DFT results

Formula, Symmetry, System, Functional, Remark, Energy change of the overall reaction per etched atom [eV]
ScF3(100) at its fivefold site, -, "reaction Sc* + 3 F* + en(g) → Sc vacancy + ScF3(en)(g) (en = ethylenediamine) at a top Sc atom (originally bonded to 5 F), 1.62 nm² cell", HSE06-D3(BJ)//r²SCAN+rVV10, not checked against measurements; includes a rearrangement of the surface; the vacancy's form may be peculiar to r2SCAN+rVV10, 3.71
(100)-oriented LiF surface, -, "reaction Li* + F* + 2 PEt3(g) → Li vacancy + LiF(PEt3)2(g) at a top Li atom (originally bonded to 5 F), A = 1.18 nm² per surface cell", r²SCAN+rVV10, not checked against measurements, 2.69
bulk SrF2, Fm-3m, etch reaction SrF2(s) + 2 CH3COOH(g) → Sr(CH3COO)2(g) + 2 HF(g), ωB97M-V//r²SCAN+rVV10, only r2SCAN+rVV10 has a lab check's verdict, 3.82
(1̄11)-oriented HfF₄ surface, -, "reaction Hf* + 4 F* + 2 C2H6(g) → Hf vacancy + HfF2(C2H5)2(g) + 2 HF(g) at a top Hf atom (originally bonded to 6 F), A = 1.78 nm² per surface cell", HSE06-D3(BJ)//r²SCAN+rVV10, r2SCAN+rVV10 missed its lab check on which materials etch, 7.42
bulk MgCl2, R-3m, etch reaction MgCl2(s) + Htfac(g) → MgCl(tfac)(g) + HCl(g) (tfac = trifluoroacetylacetonate), r²SCAN+rVV10, -, 2.05
β-ZrF₄(100) with one extra ZrF₄ unit, -, "reaction Zr* + 4 F* + CH3CN(g) → ZrF4(CH3CN)(g) at the added Zr atom (originally bonded to 6 F), A = 1.54 nm² per surface cell", rev-vdW-DF2//r²SCAN+rVV10, not checked against measurements, 0.63
(101̄0)-oriented LaCl₃ surface, -, "reaction La* + 3 Cl* + iPrOH(g) → La vacancy + LaCl2(OiPr)(g) + HCl(g) at a top La atom (originally bonded to 8 Cl), A = 1.96 nm² per surface cell", rev-vdW-DF2//r²SCAN+rVV10, r2SCAN+rVV10 missed its lab check on which materials etch, 4.83
"fluorinated monoclinic HfO2(-111), with 18.3 F per nm²", -, "reaction Hf* + 4 F* + 2 THF(g) → Hf vacancy + HfF4(THF)2(g) at a top Hf atom (originally bonded to 6 F; already out on the surface, 6.3 Å from its lattice site), in a rebuilt form of the surface, 1.31 nm² cell", rev-vdW-DF2//r²SCAN+rVV10, "not checked against measurements; the surface has many rebuilt forms, and lower ones may exist; the surface is metastable, as it has a lower form", 0.29